First-principles data

compound  space group  functional  volume per atom [Å³/atom]
K2PtI3Br  No. 38  MACE-MPA-0+D3(BJ) (machine-learned potential)  39.0